First-principles data

amorphous Ga2O3, Ga atom (bonded to 4 O; 3.71 Å from the defect) at an O vacancy holding one H (charge +1; as H on metal; the missing O was bonded to 3 Ga; nearest metals Ga at 1.9 Å, Ga at 2.1 Å, Ga at 2.1 Å, Ga at 3.0 Å and Ga at 3.2 Å) | r2SCAN (remark: such values missed their lab check; a learned potential made the glass; the sign means little, as η is near 1) | ⁷¹Ga C_Q: 21.6 MHz | electric field gradient asymmetry parameter: 0.99
wurtzite AlN [P6$_3$mc], complex of a nitrogen vacancy defect and a calcium substitutional on aluminum (Vac$_{N}$–Ca$_{Al}$), net spin 0 μB at charge +2 and 1 μB at charge +1 | HSE06 (remark: such energies were too low in their lab check) | vertical luminescence energy for conduction-band electron capture, initial defect charge +2: 2.89 eV | vertical optical transition energy for electron ionization at q = +1: 5.22 eV | photon energy of vertical emission on hole capture at charge +1, if radiative: 0.37 eV | vertical photoionisation energy for hole release from charge state +2: 2.70 eV
gaseous TiCpH2, name: (cyclopentadienyl)dihydridotitanium | binary-encounter-Bethe (BEB) theory on G0W0 levels//ωB97X-D3(BJ) (remark: not checked against measurements) | total EI cross section (8 eV): 0.0110 Å² | total EI cross section (10 eV): 0.283 Å² | total EI cross section (12 eV): 1.52 Å² | total EI cross section (15 eV): 3.55 Å² | total EI cross section (20 eV): 7.18 Å² | total EI cross section (30 eV): 12.2 Å²
amorphous silicon oxycarbide with 9% C and without H, containing one interstitial Ir atom, Fermi level at mid-gap | DD-PBE0 on r²SCAN geometries (remark: not checked against measurements; the glass is a bond-switching model) | stable charge state q: 1 e